{"compound": "(11-20)-oriented NTiW surface", "space_group": "P3m1, #156", "system": "6.0 Å thick layer", "method": "DFT (PBEsol)", "mean distance to the nearest neighbour [Å]": 2.006, "distance between the film's outermost nuclei [Å]": 4.396, "shortest distance between two atoms [Å]": 1.969}
{"compound": "(111)-oriented Co3Cu surface", "space_group": "Pm-3m, #221", "system": "8.2 Å thick layer", "method": "DFT (PBE)", "mean distance to the nearest neighbour [Å]": 2.434, "distance between the film's outermost nuclei [Å]": 6.323, "shortest distance between two atoms [Å]": 2.408}
{"compound": "Bi2Te3", "space_group": "R-3m, #166", "system": "isolated sheet, 1-layer slab", "method": "PBE+D3(BJ)", "mean distance to the nearest neighbour [Å]": 3.094, "height between the outermost atoms [Å]": 7.575, "lattice constant a [Å]": 4.351}
{"compound": "(10-10)-oriented HfN2Zr surface", "space_group": "R-3m, #166", "system": "4.6 Å thick layer", "method": "DFT (PBEsol)", "mean distance to the nearest neighbour [Å]": 2.067, "distance between the film's outermost nuclei [Å]": 3.378, "shortest distance between two atoms [Å]": 2.012}